| crystal | symmetry | case | functional | remark | formation energy [eV] |
|---|---|---|---|---|---|
| O3-LiCoO₂ | - | neutral missing O atom (v_O), 28-atom cell, μi = μi(pure element) | BLYP | - | 3.33 |
| Ge₅Si₁₁ | Pm, #6 | neutral missing Ge atom (v_Ge) (site 4 of 5), 32-site supercell, μ_Si at the Si-rich limit | LDA | doubtful: it includes the strain energy of another functional's geometry | 3.33 |
| AlB2-type YB₂ | - | neutral missing B atom (v_B), biaxially strained by -1% in the (0001) plane, supercell of 36 atoms, yttrium-rich | PBE | - | 1.50 |
| W₄MoS₅Se₅ | Cm, #8 | neutral S-on-Se antisite (S_Se) (site 4 of 5), 30-atom cell, μi = μi(pure element) | PBE+D3(BJ) | - | -0.59 |
| Ga₂PSb | P4̄m2, #115 | neutral P-on-Ga antisite (P_Ga), 32-atom cell, μi = μi(pure element) | PET-OMat-S (machine-learned potential) | - | 1.73 |
| InAlAsP | Pmm2 | neutral P-on-As antisite, 32-atom cell, from the pure elements | PBEsol | - | -0.16 |
| MgCdZn2O4 | P3m1 | neutral O vacancy (next to 3 Mg and 1 Zn), 32-atom cell, from the pure elements | PBEsol | - | 5.20 |
| NiSi₃P₄ | Fmm2, #42 | neutral Si-on-Ni antisite (Si_Ni), (110) biaxial strain ε = +0.75%, 32-atom cell, relative to the pure elements | PBEsol | - | 3.57 |
| Hf2ZrSnO8 | Fmm2 | neutral O vacancy (3-fold site), 24-atom cell, from the pure elements | LDA | doubtful: it includes the strain energy of another functional's geometry | 3.96 |
| Y₃ScIn₂N₆ | Pmmm, #47 | neutral missing In atom (v_In), 24-atom cell, μi = μi(pure element) | PET-OMat-S+D3(BJ) (machine-learned potential) | - | 3.91 |
| Mg4Zn3O7 | C2/m | neutral Zn vacancy (site 2 of 2), 56-atom cell, from the pure elements | PBE | - | 3.91 |
| stage-1 LiC₆ | - | neutral N interstitial (Nᵢ), 42-site supercell, μ_Li at the Li-rich limit | PBEsol | - | 4.74 |